First-principles data

- (14-50)-oriented O6ScY3 surface in R-3, O termination above Y3O5, from the bulk band edges: hybrid DFT (HSE06) E_vac − E_VBM 5.90 eV
- (010)-oriented α-MnMoO4-type chromium vanadate surface, 2 O (out of 6 O) termination above Cr, half a plane of V, 4 O (out of 6 O) and Cr2V2O4: r²SCAN+U computed surface bandgap Eg 1.73 eV